compound; space group; method; result
monoclinic GaHg2Br; P2_1/m, monoclinic; r2SCAN+rVV10; "average volume of mercury atoms by Bader partitioning 26.6 Å3; average volume of gallium atoms by Bader partitioning 20.5 Å3; average volume of bromine atoms by Bader partitioning 31.6 Å3"
orthorhombic Pt2CoZr6; Amm2, orthorhombic; r2SCAN; "average volume of zirconium atoms by Bader partitioning 16.7 Å3; average volume of cobalt atoms by Bader partitioning 20.7 Å3; average volume of platinum atoms by Bader partitioning 28.1 Å3"
tetragonal Ti2Pu2O5S2; I4/mmm, tetragonal; r2SCAN; "average volume of plutonium atoms by Bader partitioning 17.0 Å3; average volume of titanium atoms by Bader partitioning 7.5 Å3; average volume of oxygen atoms by Bader partitioning 14.4 Å3; average volume of sulfur atoms by Bader partitioning 22.3 Å3"
orthorhombic GaCu3La2; Imm2, orthorhombic; r2SCAN; "average volume of lanthanum atoms by Bader partitioning 23.5 Å3; average volume of copper atoms by Bader partitioning 20.2 Å3; average volume of gallium atoms by Bader partitioning 22.5 Å3"
monoclinic NiY4Se2S; P2/m, monoclinic; r2SCAN; "average volume of yttrium atoms by Bader partitioning 16.0 Å3; average volume of nickel atoms by Bader partitioning 29.1 Å3; average volume of selenium atoms by Bader partitioning 31.8 Å3; average volume of sulfur atoms by Bader partitioning 27.6 Å3"
tetragonal Ce2Sb; I4/mmm, tetragonal; r2SCAN+rVV10; "average volume of cerium atoms by Bader partitioning 26.1 Å3; average volume of antimony atoms by Bader partitioning 38.7 Å3"
orthorhombic Zn5AuY6; Cmmm, orthorhombic; r2SCAN; "average volume of yttrium atoms by Bader partitioning 17.2 Å3; average volume of gold atoms by Bader partitioning 33.4 Å3; average volume of zinc atoms by Bader partitioning 27.1 Å3"
orthorhombic MnMo2V3; Cmmm, orthorhombic; r2SCAN; "average volume of vanadium atoms by Bader partitioning 11.0 Å3; average volume of molybdenum atoms by Bader partitioning 17.9 Å3; average volume of manganese atoms by Bader partitioning 14.8 Å3"
hexagonal AgCuPtMg3Y3; P-6, hexagonal; r2SCAN; "average volume of yttrium atoms by Bader partitioning 17.6 Å3; average volume of magnesium atoms by Bader partitioning 9.0 Å3; average volume of platinum atoms by Bader partitioning 40.5 Å3; average volume of copper atoms by Bader partitioning 40.0 Å3; average volume of silver atoms by Bader partitioning 38.5 Å3"
orthorhombic NiMnP2; Pmc2_1, orthorhombic; r2SCAN; "average volume of manganese atoms by Bader partitioning 9.3 Å3; average volume of nickel atoms by Bader partitioning 9.9 Å3; average volume of phosphorus atoms by Bader partitioning 14.6 Å3"
tetragonal Sc2BC2; I4/mmm, tetragonal; r2SCAN; "average volume of scandium atoms by Bader partitioning 9.9 Å3; average volume of boron atoms by Bader partitioning 6.0 Å3; average volume of carbon atoms by Bader partitioning 16.7 Å3"
LiScVF6; P42nm; r2SCAN+U; "average volume of lithium atoms by Bader partitioning 3.0 Å3; average volume of scandium atoms by Bader partitioning 8.2 Å3; average volume of vanadium atoms by Bader partitioning 10.4 Å3; average volume of fluorine atoms by Bader partitioning 14.2 Å3"